Calculated properties

According to r2SCAN + spin-orbit coupling, Tl2GeF4 (Fmm2) has a SOC-corrected r2SCAN band gap of 2.67 eV.